DFT results

| Compound | Space group | Method | Remark | Result |
|---|---|---|---|---|
| rhombohedral calcium zirconium nitride (CaZrN2) | R-3m | HSE06+SOC | - | undoped conductivity over relaxation time (900 K) 0.0018 ×10¹⁸ per Ω m s |
| monoclinic copper oxide (Cu2O) | P21/m | r2SCAN+SOC | The undoped crystal's own electrons and holes change the coefficient by 10 μV/K or more up to 10²⁰ per cm³ at 300 K, up to 10²⁰ at 600 K and up to 10²¹ at 900 K, and the second set's often at heavier doping and lower temperature too. Those values, of which some even have their sign reversed, hang on the overlap, and on giving electrons and holes the same relaxation time. r2SCAN can close a real gap. HSE06 gives these bands a gap of 0.35 eV | undoped conductivity over relaxation time (best conducting, 300 K) 20 ×10¹⁸ per Ω m s; undoped conductivity over relaxation time (best conducting, 600 K) 21 ×10¹⁸ per Ω m s; undoped conductivity over relaxation time (best conducting, 900 K) 24 ×10¹⁸ per Ω m s; undoped conductivity over relaxation time (second, 300 K) 13 ×10¹⁸ per Ω m s; undoped conductivity over relaxation time (second, 600 K) 15 ×10¹⁸ per Ω m s; undoped conductivity over relaxation time (second, 900 K) 18 ×10¹⁸ per Ω m s |
| rhombohedral ordered Cd0.5Zn0.5Se0.5S0.5 | R3m | r2SCAN+SOC | The undoped crystal's own electrons and holes change the coefficient by 10 μV/K or more up to 10¹⁸ per cm³ at 900 K, and the second set's often at heavier doping and lower temperature too. Those values hang on the gap, and on giving electrons and holes the same relaxation time. r2SCAN usually makes a gap too narrow. HSE06 gives these bands a gap of 1.49 eV | undoped conductivity over relaxation time (600 K) 0.00021 ×10¹⁸ per Ω m s; undoped conductivity over relaxation time (900 K) 0.010 ×10¹⁸ per Ω m s |
| tetragonal hafnium zirconium palladium antimonide (HfZr2Pd4Sb4) | I-42m | r2SCAN+SOC | The undoped crystal's own electrons and holes change the coefficient by 10 μV/K or more up to 10¹⁸ per cm³ at 600 K and up to 10¹⁹ at 900 K, and the second set's often at heavier doping and lower temperature too. Those values hang on the gap, and on giving electrons and holes the same relaxation time. HSE06 gives these bands a gap of 0.77 eV | undoped conductivity over relaxation time (600 K) 0.0099 ×10¹⁸ per Ω m s; undoped conductivity over relaxation time (900 K) 0.19 ×10¹⁸ per Ω m s |
| hexagonal HoCuPb intermetallic | P63mc | r2SCAN+SOC | The undoped crystal's own electrons and holes change the coefficient by 10 μV/K or more up to 10²⁰ per cm³ at 300 K, up to 10²⁰ at 600 K and up to 10²¹ at 900 K, and the second set's often at heavier doping and lower temperature too. Those values, of which some even have their sign reversed, hang on the overlap, and on giving electrons and holes the same relaxation time. r2SCAN can close a real gap. In the DFT code and without spin-orbit coupling, HSE06 gives these bands no gap | undoped conductivity over relaxation time (a, 300 K) 98 ×10¹⁸ per Ω m s; undoped conductivity over relaxation time (a, 600 K) 97 ×10¹⁸ per Ω m s; undoped conductivity over relaxation time (a, 900 K) 96 ×10¹⁸ per Ω m s; undoped conductivity over relaxation time (c, 300 K) 34 ×10¹⁸ per Ω m s; undoped conductivity over relaxation time (c, 600 K) 35 ×10¹⁸ per Ω m s; undoped conductivity over relaxation time (c, 900 K) 37 ×10¹⁸ per Ω m s |
| tetragonal CdBeSi2P4 | I-4 | r2SCAN+SOC | - | undoped conductivity over relaxation time (a, 900 K) 0.00061 ×10¹⁸ per Ω m s; undoped conductivity over relaxation time (c, 900 K) 0.00064 ×10¹⁸ per Ω m s |
| monoclinic potassium silver sulfide (K2Ag4S3) | C2/m | HSE06+SOC | - | undoped conductivity over relaxation time (best conducting, 600 K) 0.0014 ×10¹⁸ per Ω m s; undoped conductivity over relaxation time (best conducting, 900 K) 0.042 ×10¹⁸ per Ω m s; undoped conductivity over relaxation time (second, 600 K) 0.00061 ×10¹⁸ per Ω m s; undoped conductivity over relaxation time (second, 900 K) 0.018 ×10¹⁸ per Ω m s; undoped conductivity over relaxation time (third, 600 K) 0.00038 ×10¹⁸ per Ω m s; undoped conductivity over relaxation time (third, 900 K) 0.010 ×10¹⁸ per Ω m s |
| orthorhombic silver titanium fluoride (AgTiF5) | Immm | r2SCAN+SOC | - | undoped conductivity over relaxation time (900 K) 0.00024 ×10¹⁸ per Ω m s |